[r2SCAN] Fe₆Si₂P (213̄1) surface in No. 189: γ_surf = 1.83 J m-2
[r2SCAN] Ga₂S₃ (gallium sesquisulfide) in No. 36, (100) surface: γ_surf = 0.40 J m-2
[r2SCAN+rVV10] In₃Al₇Sb₁₀ (051) surface in No. 21: γ_surf = 0.69 J m-2
[r2SCAN] NiCu₂Be₂ (107) surface in No. 139, spin-paired calculation: γ_surf = 2.16 J m-2
[r2SCAN] BaCaSiO4 in P212121, (011) surface: γ_surf = 0.92 J m-2
[r2SCAN+rVV10] Mg₄Sn₁₁Te₁₆ (101) surface in No. 123: γ_surf = 0.35 J m-2
[r2SCAN+rVV10] Mg₂CdTe₃ (110) surface in No. 36: γ_surf = 0.39 J m-2
[r2SCAN] ScAl₇O₁₂ (0001) surface in No. 146: γ_surf = 1.67 J m-2